Simulation summary

Q: What does r2SCAN ΔSCF give for substitutional In next to a Ni interstitial defect in diamond cubic Si (space group Fd$\bar{3}$m, #227) (charge +1, atom: Si with 1 Ni at 2.32 Å, 3 Si at 2.33 to 2.36 Å and 1 In at 2.73 Å, 2.3 Å from the defect) (remark: such values missed their lab check; one k-point can split like atoms by about 0.3 eV; the frozen core may make Si's shifts 10 to 20% too large; less sure, as charge may have moved towards the hole)?
A: The Si 2p BE shift vs. pristine crystal is 0.12 eV and the screening contribution to the Si 2p binding-energy shift with respect to the pristine crystal is -0.25 eV.

Task: estimate the rev-vdW-DF2//r2SCAN+rVV10 result for the reaction Ga(CH3)3(g) + NH2* → NH(Ga(CH3)2)* + CH4(g) (exchange with a surface group; the two bonds swap partners) at a surface Al atom on AlN (10$\bar{1}$0) surface, otherwise clean (next to an H-covered N atom, in-plane cell area 1.23 nm²) (remark: not checked against measurements; includes a rearrangement after desorption; other bonds change too; the reference surface relaxed to a lower form; the surface rearranged as it relaxed).
Answer: product desorption energy -0.46 eV

Task: estimate the r2SCAN on HSE06 geometries result for a substitutional F impurity at the O site next to a substitutional Zr impurity at the Hf site in monoclinic HfO$_{2}$ (space group P2$_{1}$/c, #14) (charge 0, spin 1/2, on the O site with 3 Hf at a mean 2.08 Å, about C1 symmetry, nucleus: Zr with 6 O at 2.13 to 2.27 Å and 1 F at 2.22 Å, part of the defect and with the most spin) (remark: not checked against measurements; the sign means little, as η is near 1).
Answer: e²qQ/h (⁹¹Zr) -35.0 MHz

Q: What does r2SCAN+rVV10 give for the etch step (*O)SiF3 + HF(g) + H2O(g) → *OH + H2O(g) + SiF4(g) (HF breaking the last Si-O back bond, with H2O as the proton's relay; once the site has reacted with 2 HF) on amorphous SiO$_{2}$ with 1.4 × 10¹⁴ free OH groups/cm² (initial coordination shell of the reacting Si: 3 F at 1.56, 1.57 and 1.58 Å plus 1 O at 1.59 Å, scissile bond 1.59 Å, supercell area 1.45 nm²) (remark: one patch of a glass that a learned potential made; one site of one small amorphous model; the surface is metastable, as it has a lower form)?
A: The position of the slab's highest filled level prior to reaction, with the vacuum level set to zero is -7.97 eV, the E$_{LUMO}$ − E$_{vac}$ of the slab before reaction is -2.32 eV, the highest occupied eigenvalue of the reacted slab, referenced to the vacuum level, with no gas-phase products present is -7.72 eV and the slab LUMO energy vs. vacuum after reaction, with any gas-phase product removed is -2.12 eV.

Task: estimate the r2SCAN+rVV10//rev-vdW-DF2 result for dissociation of adsorbed BH$_{2}$OC(CH$_{3}$)(CHC(CH$_{3}$)(O)) into acac* and BH$_{2}$* on Ir(100) (acac: acetylacetonate) (remark: the same calculation in rev-vdW-DF2 missed its lab check; the barrier may be far too high, as the path may not begin at the reactant's lowest pose; a reactant or product has no intact minimum; further bonds break past the saddle).
Answer: transition-state level on the energy profile, with the gas-phase reactant as zero -1.53 eV

Q: What does rev-vdW-DF2 give for atomic H adsorbed on Ru(10-15) precovered with 8.9 H per nm² (1.69 nm² cell) (remark: this method missed its lab check on clean surfaces; the clean surface's cell may differ in width)?
A: The adsorption energy penalty vs. the clean surface (positive = weaker binding) is 0.16 eV.

Q: What does rev-vdW-DF2 give for atomic F on the stepped Mo(321) surface (weakest-bound F at 10.8 atoms/nm² (6/cell), most stable site, others still adsorbed)?
A: The lowest of the three F normal-mode frequencies in a rigid host is 156 cm⁻¹, the second lowest of the three F normal-mode frequencies in a rigid host is 252 cm⁻¹ and the ν$_{max}$(F) (highest of 3 modes, fixed host) is 383 cm⁻¹.

Task: estimate the DD-r2SCAN result for a substitutional S impurity at the O site next to the O vacancy in wurtzite OZn (net magnetization 0 μB (q = +2), 1 μB (q = +1), metastable geometry for q = +1) (remark: one charge is never the lowest (negative U); from an extrapolated curve; such barriers missed their lab check, and real ones can be far lower).
Answer: classical electron-capture energy barrier from the crossing of the configuration-coordinate curves, initial charge +2 0.02 eV, Marcus-theory energy barrier to electron capture, initial charge +2 0.02 eV and Marcus barrier height for hole trapping at the defect with charge +1 0.29 eV